We ran optB88-vdW//rev-vdW-DF2 on O loss from HCO* to give CH* and O* on the Si-terminated (110) facet of Mo₃Si already carrying 11.1 C adatoms per nm² (simulation cell of 1.35 nm² in the surface plane) (remark: the same calculation in rev-vdW-DF2 missed its lab check on clean surfaces' barriers; the surface itself rearranges; the layer rearranges into a lower form than its reference; the layer has a lower arrangement that the search missed; counts from the reactant's rearranged layer; may include a further rebuilding of the surface) and found that its activation barrier from the adsorbed reactant is 0.92 eV. We ran optB88-vdW//rev-vdW-DF2 on the reaction Hf(cyclo[CCHCHCHCH])CpCl2* → HfCpCl2* + cyclo[CCHCHCHCH]* on Hf/N-terminated HfN(100) (remark: the same calculation in rev-vdW-DF2 missed its lab check; the saddle is mainly another motion than the bond's breaking) and found that its activation barrier from the adsorbed reactant is 1.24 eV. We ran RPBE//rev-vdW-DF2 on the reaction Al(CH3)3* → Al(CH3)2* + CH3* on Al/Cu-terminated θ-CuAl2(101) (remark: it probably has a faster way to split) and found that its activation barrier from the adsorbed reactant is 0.01 eV and its energy of the transition state relative to the gas-phase reactant is -0.02 eV. We ran r2SCAN+rVV10//rev-vdW-DF2 on splitting of chemisorbed AlI₃ into adsorbed AlI₂ and an iodine adatom on Al-terminated Ni₂Al₃(10-11) (remark: the same calculation in rev-vdW-DF2 missed its lab check; it probably has a faster way to split) and found that its activation barrier from the adsorbed reactant is 0.33 eV and its energy of the transition state relative to the gas-phase reactant is -2.69 eV. When N₂O* dissociation to N₂* and O* on the Ru(0001) surface at a Cp precoverage of 1.9 nm⁻² (simulation cell of 1.59 nm² in the surface plane) is calculated with r2SCAN+rVV10//rev-vdW-DF2 (remark: the same calculation in rev-vdW-DF2 missed its lab check on clean surfaces' barriers), the activation barrier from the adsorbed reactant is 0.18 eV, the reverse activation barrier from the separately adsorbed products is 2.97 eV and the energy of the transition state relative to the gas-phase reactant is -1.55 eV. We ran rev-vdW-DF2 on the loss of one H atom from adsorbed CH₃OH to the Mo(321) surface, leaving CH₂OH* and H*, at a CO precoverage of 9.0 per nm² (simulation cell of 1.11 nm² in the surface plane) (remark: this method missed its lab check on clean surfaces' barriers; the layer has a lower arrangement that the search missed; the search may have missed a lower arrangement of the layer) and found that its activation barrier from the adsorbed reactant is 1.19 eV and its energy of the transition state less that on the clean surface, both relative to the gas is 0.37 eV. When the reaction CHOH* → CH* + OH* on Si/Ti-terminated C54-TiSi2(131) (axes a < b < c) is calculated with rev-vdW-DF2 (remark: this method missed its lab check), the activation barrier from the adsorbed reactant is 0.20 eV. We ran RPBE//rev-vdW-DF2 on the SiHCl₃* → SiHCl₂* + Cl* step on CoSi₂(111) with Si termination and 9.0 Cl per nm² preadsorbed (simulation cell of 1.12 nm² in the surface plane) (remark: the surface itself rearranges; the barrier may be too high, as the path starts above the reactants' lowest state; the saddle has no imaginary mode on a rigid slab; may include a further rebuilding of the surface; the saddle is mainly another motion than the bond's breaking; the reactant is unbound in this method, so this means little) and found that its activation barrier from the adsorbed reactant is 5.18 eV. We ran rev-vdW-DF2 on bond scission in MoOCl₄* giving MoCl₄* + O* on Si-terminated tetragonal MoSi₂(112) after adsorption of an additional 16.9 Si atoms nm⁻² (simulation cell of 1.24 nm² in the surface plane) (remark: this method missed its lab check on clean surfaces' barriers; the surface itself rearranges; the layer rearranges into a lower form than its reference; the layer has a lower arrangement that the search missed; counts from the reactant's rearranged layer; only an estimate, as no saddle converged) and found that its activation barrier from the adsorbed reactant is 0.23 eV and its reverse activation barrier from the separately adsorbed products is 1.61 eV. When RuCl(CO)₃* → RuCl(CO)₂* + CO* on Al/Ru-terminated RuAl(110) is calculated with r2SCAN+rVV10//rev-vdW-DF2 (remark: the same calculation in rev-vdW-DF2 missed its lab check; the slab's lower magnetic state isn't used), the activation barrier from the adsorbed reactant is 0.15 eV. When the elementary step Si₃H₈* → SiH₃SiHSiH₃* + H* on NiSi(111) (Ni/Si termination, CO precoverage 8.6 nm⁻²) (simulation cell of 1.16 nm² in the surface plane) is calculated with optB88-vdW//rev-vdW-DF2 (remark: the same calculation in rev-vdW-DF2 missed its lab check on clean surfaces' barriers; the surface itself rearranges; the barrier may be too high, as the path starts above the reactants' lowest state; the layer rearranges into a higher form than its reference, and a lower one may exist), the activation barrier from the adsorbed reactant is 1.85 eV. We ran optB88-vdW//rev-vdW-DF2 on the reaction AlCl2* → AlCl* + Cl* on Rh(100) (remark: the same calculation in rev-vdW-DF2 missed its lab check) and found that its activation barrier from the adsorbed reactant is 0.03 eV. We ran RPBE//rev-vdW-DF2 on the surface reaction BF₂_ads → BF_ads + F_ads on single-crystal Ir(100) and found that its activation barrier from the adsorbed reactant is 0.96 eV. We ran optB88-vdW//rev-vdW-DF2 on the reaction Sc(CH3NC(CH3)NCH2)Cp2* → ScCp2* + CH3NC(CH3)NCH2* on Sc/Si-terminated ScSi(010) (axes c < a < b) (remark: the same calculation in rev-vdW-DF2 missed its lab check; an adsorbate's ring lies on the surface, and has nearly left its metal; only an estimate, as no saddle converged) and found that its activation barrier from the adsorbed reactant is 1.00 eV. We ran rev-vdW-DF2 on the reaction SiHCl3* → SiCl3* + H* on Co/Si-terminated CoSi(100) precovered with 1.9 (Cp) per nm² (1.56 nm² cell) (remark: this method missed its lab check on clean surfaces' barriers) and found that its activation barrier from the adsorbed reactant is 0.47 eV. We ran optB88-vdW//rev-vdW-DF2 on the reaction Hf(CH3)2Cp2* → Hf(cyclo[CCHCHCHCH])(CH3)2(Cp)* + H* on Si-terminated HfSi(210) (axes b < c < a) (remark: the same calculation in rev-vdW-DF2 missed its lab check) and found that its activation barrier from the adsorbed reactant is 1.02 eV and its energy of the transition state relative to the gas-phase reactant is -0.35 eV. When the reaction Ti(CH3CH(CH3)O)* → Ti(CH3CH(CH2)O)* + H* on Si/Ti-terminated Ti5Si3(0001) is calculated with RPBE//rev-vdW-DF2 (remark: the program warned about an electronic state), the activation barrier from the adsorbed reactant is 0.95 eV. We ran rev-vdW-DF2 on the surface step CH₂CHCH₂* → CH₂CHCH* + H* on the Ni termination of δ-Ni₂Si(100) (cell axes b < a < c) covered beforehand with 5.7 SiCl per nm² (simulation cell of 1.05 nm² in the surface plane) (remark: this method missed its lab check on clean surfaces' barriers; the layer rearranges into a higher form than its reference, and a lower one may exist) and found that its activation barrier from the adsorbed reactant is 1.38 eV, its reverse activation barrier from the separately adsorbed products is 0.91 eV and its energy of the transition state less that on the clean surface, both relative to the gas is 0.93 eV. We ran rev-vdW-DF2 on the AlH(CH₃)* → Al(CH₃)* + H* step on a η2-CuAl(001) slab with Al/Cu termination, Miller indices referred to axes b < c < a (remark: this method missed its lab check) and found that its activation barrier from the adsorbed reactant is 0.82 eV. We ran optB88-vdW//rev-vdW-DF2 on the reaction Mo(NH3)(CO)4* → Mo(CO)4* + NH3* on Mo/N-terminated β-Mo2N(001) (remark: the same calculation in rev-vdW-DF2 missed its lab check; only an estimate, as no saddle converged) and found that its activation barrier from the adsorbed reactant is 0.56 eV. We ran r2SCAN+rVV10//rev-vdW-DF2 on the reaction ZrCp2Cl2* → Zr(cyclo[CCHCHCHCH])CpCl2* + H* on Si-terminated ZrSi2(021) (axes c < a < b) (remark: the same calculation in rev-vdW-DF2 missed its lab check; the barrier may be far too high, as the path may not begin at the reactant's lowest pose) and found that its activation barrier from the adsorbed reactant is 1.17 eV and its energy of the transition state relative to the gas-phase reactant is 0.08 eV. We ran r2SCAN+rVV10//rev-vdW-DF2 on the reaction Al(C2H5)3* → Al(C2H5)2* + C2H5* on Al-terminated γ-TiAl(110) precovered with 7.3 Br per nm² (1.37 nm² cell) (remark: the same calculation in rev-vdW-DF2 missed its lab check on clean surfaces' barriers; the surface itself rearranges; the layer has a lower arrangement that the search missed; the saddle has no imaginary mode on a rigid slab; may include a further rebuilding of the surface; the saddle is mainly another motion than the bond's breaking; the slab's lower magnetic state isn't used) and found that its activation barrier from the adsorbed reactant is 0.57 eV. When the reaction Al(EtCp)* → Al* + (EtCp)* on Al-terminated NiAl(100) is calculated with RPBE//rev-vdW-DF2 (remark: an adsorbate's ring lies on the surface, and has nearly left its metal; the barrier may be far too high, as the path may not begin at the reactant's lowest pose), the activation barrier from the adsorbed reactant is 0.02 eV. When Pt(CH₃C(O)CHC(CH₂)O)(acac)* → Pt(acac)* + CH₃C(O)CHC(CH₂)O* on the Pt(111) surface (acac: acetylacetonate) is calculated with rev-vdW-DF2 (remark: this method missed its lab check; DFT didn't follow the whole path; the saddle is mainly another motion than the bond's breaking), the activation barrier from the adsorbed reactant is 1.10 eV.